formula & system & method & remark & result \\
\hline
w-aluminium nitride & Li$_{i}$, q = +1, n$_{def}$ = 1 × 10²⁰ cm⁻³, no scattering by free carriers & r²SCAN + T-matrix and Boltzmann transport & this method missed its lab check on dopants that give free carriers; the defect's scattering is probably a little low & κ$_L$ (⊥ c, 300 K) 249 W/(m K); lattice thermal conductivity along the c axis at 300 K 230 W/(m K) \\
Ruddlesden-Popper phase Sr$_3$Zr$_2$O$_7$ & (001) film at 0% biaxial strain, space group Cmc21 & DFT-LDA & not checked against measurements & strain energy relative to the unstrained cell 0.2 meV per formula unit; ½(σ$_{11}$ + σ$_{22}$) in the film plane (positive when tensile) 0.0 GPa \\
gas-phase dissociative electron attachment e⁻ + Ru(CO)4(PMe3) → Ru(CO)3(PMe3)⁻ + CO & - & r²SCAN-D4//ωB97X-D3(BJ) & not checked against measurements & E$_{th}$ (thermochemical, 0 K) 0.26 eV \\
reaction AlH2(dmap)* → AlH(dmap)* + H* on Cu(111) & dmap: 1-dimethylamino-2-propoxide & optB88-vdW//rev-vdW-DF2 & the same calculation in rev-vdW-DF2 missed its lab check & forward activation barrier from the adsorbed reactant 0.04 eV; apparent activation energy relative to the gas-phase reactant -1.58 eV \\
acetic acid adsorbed on hydroxylated monoclinic HfO2(-111), with 2.3 terminal OH, 2.3 bridging OH and 2.3 H2O per nm² & coverage 0.76 per nm², reacted: split into C2H3O2 (on Hf) and H (on O), 1 O-H bond opened & ωB97M-V//r²SCAN+rVV10 & not checked against measurements; other products may be lower & energy of reactive adsorption from the gas phase, negative for exothermic adsorption -1.72 eV \\
RhH(PF3)2 adsorbed on Rh(111) & - & rev-vdW-DF2 & a bond is so stretched that an adsorbate may be little more than its pieces; a ligand is bound by another atom than usual & shortest bond from adsorbate Rh to surface Rh 2.61 Å; shortest adsorbate-to-substrate P–Rh bond distance 2.12 Å; shortest adsorbate-to-substrate H–Rh bond distance 1.80 Å; Rh–P bond distance in the adsorbate 2.16 Å; maximum F-P bond length within the adsorbate 1.62 Å; Rh–H bond distance in the adsorbate 1.66 Å \\
dissociation of adsorbed SiHF into adsorbed SiH and F on the Co/Si-terminated CoSi(100) surface & - & harmonic transition-state theory on RPBE//rev-vdW-DF2 & - & log10 of the rate constant of the forward reaction in s⁻¹ at 200 °C 6.3; log10 of the rate constant of the forward reaction in s⁻¹ at 300 °C 7.4; log10 of the rate constant of the forward reaction in s⁻¹ at 400 °C 8.3; log10 of the reverse rate constant in s⁻¹ at 300 °C, per site at unit coverages 9.1 \\
CH$_2$CHC(O)CHCHCHC* → CH$_2$CHC(O)CHCCHC* + H* on Ni(111) & - & optB88-vdW//rev-vdW-DF2 & the same calculation in rev-vdW-DF2 missed its lab check; close to its periodic image, so may depend on the cell's size & forward activation barrier from the adsorbed reactant 0.87 eV \\